We ran DD-PBE0 on HSE06 geometries on Sc_Zr–H_i in baddeleyite (ZrO2) (charge +1, spin 1/2, about C1 symmetry, nucleus: H with 1 O at 0.98 Å and 1 Sc at 2.28 Å, part of the defect, 2.66 Å from the atom with the most spin) (remark: a lower, rearranged state exists) and found that its isotropic ¹H hyperfine coupling a is 0.27 MHz, its axial ¹H hyperfine coupling b (A∥ = a + 2b) is 2.99 MHz and its net spin on the atom (in its Voronoi cell) is -0.001 electrons.
When Al_Mg–H_i in magnesium oxide MgO (charge +1, spin 1/2, about Cs symmetry, nucleus: H with 4 Mg at 1.84 to 1.91 Å and 4 O at 1.91 to 1.98 Å, part of the defect and with the most spin) is calculated with HSE06 (remark: this charge is never the stable one), the isotropic ¹H hyperfine coupling a is 1195 MHz, the axial ¹H hyperfine coupling b (A∥ = a + 2b) is 1.71 MHz, the net spin on the atom (in its Voronoi cell) is 0.507 electrons, the net s spin on the atom (in its PAW sphere) is 0.306 electrons and the net p spin on the atom (in its PAW sphere) is 0.001 electrons.
When N_O–H_i in θ-Al2O3 (charge +1, spin 1/2, on the O site with 3 Al at a mean 1.79 Å, about C1 symmetry, nucleus: H with 1 O at 1.07 Å, part of the defect, 3.15 Å from the atom with the most spin) is calculated with r2SCAN on HSE06 geometries (remark: this charge is never the stable one), the isotropic ¹H hyperfine coupling a is 0.08 MHz, the axial ¹H hyperfine coupling b (A∥ = a + 2b) is 2.13 MHz and the net spin on the atom (in its Voronoi cell) is 0.000 electrons.
We ran HSE06 on La_Hf–H_i in polar orthorhombic HfO2 in Pca2_1 (charge -1, spin 1/2, about C1 symmetry, nucleus: H with 1 O at 1.61 Å, 2 Hf at 2.21 to 2.48 Å and 1 La at 2.34 Å, part of the defect and with the most spin) (remark: this charge is never the stable one; the electron may be partly the host's own) and found that its isotropic ¹H hyperfine coupling a is 876 MHz, its axial ¹H hyperfine coupling b (A∥ = a + 2b) is 5.37 MHz, its net spin on the atom (in its Voronoi cell) is 0.504 electrons, its net s spin on the atom (in its PAW sphere) is 0.229 electrons and its net p spin on the atom (in its PAW sphere) is 0.004 electrons.
When B_Al–H_i in aluminum nitride AlN (charge 0, spin 1/2, about Cs symmetry, nucleus: H with 1 N at 1.02 Å, part of the defect, 1.88 Å from the atom with the most spin) is calculated with DD-PBE0 on HSE06 geometries (remark: this charge is never the stable one), the isotropic ¹H hyperfine coupling a is 0.83 MHz, the axial ¹H hyperfine coupling b (A∥ = a + 2b) is 7.69 MHz and the net spin on the atom (in its Voronoi cell) is 0.027 electrons.